Simulation summary

With M06-SX, we obtain for monoclinic As4S2TeSeCl4 [Cm] a theoretical smallest direct gap of 2.129 eV.
With GW (G0W0 from r²SCAN), we obtain for monoclinic InGaAlSb3 (indium gallium aluminum antimonide) [Cm] (+3% uniaxial strain along [001]) a theoretical smallest direct gap of 0.977 eV.